Computed values

PBEsol (partly with r2SCAN force constants) + T-matrix and Boltzmann transport gives interstitial N in wurtzite ZnO (P63mc) (charge +1, 2 unpaired electrons, no free-carrier scattering, 1e20 defects/cm³, averaged over directions) (remark: the same calculation in r2SCAN missed its lab check on dopants that give free carriers; the defect's scattering is probably a little low; leaves out scattering by the defect's spin or reorientation; from a small supercell, whose images affect the defect strongly) a κ_L reduction at 300 K of 24 % and a 1/κ_defective − 1/κ_pristine at 300 K of 6.7 m K/kW. r2SCAN + T-matrix and Boltzmann transport predicts that a Gd-on-In substitution in ZnInGaO4 (R3m) (ordered structure, neutral defects, concentration 1 × 10²⁰ cm⁻³, directionally averaged) (remark: this method missed its lab check; the real, disordered material conducts heat much less well; probably a little high, from the phonon mesh) has a κ_L reduction at 300 K of 9.3 % and a 1/κ_defective − 1/κ_pristine at 300 K of 4.3 m K/kW. PBEsol (partly with r2SCAN force constants) + T-matrix and Boltzmann transport gives an As-on-O substitution in wurtzite BeO (charge state 0, 1 unpaired electron, defect density 1e20 cm⁻³, isotropic average) (remark: the same calculation in r2SCAN missed its lab check; leaves out scattering by the defect's spin or reorientation; from a small supercell, whose images affect the defect strongly; rough, as an atom is too loosely held to be harmonic) a κ_L reduction at 300 K of 72 % and a 1/κ_defective − 1/κ_pristine at 300 K of 6.9 m K/kW. PBEsol (partly with r2SCAN force constants) + T-matrix and Boltzmann transport gives a La-on-Sn substitution in cassiterite (SnO2) (defects of charge -1 at 1×10²⁰ cm⁻³, no scattering by free electrons or holes, mean over crystal directions) (remark: the same calculation in r2SCAN missed its lab check on dopants that give free carriers; the defect's scattering is probably a little low) a κ_L reduction at 300 K of 33 % and a 1/κ_defective − 1/κ_pristine at 300 K of 13 m K/kW.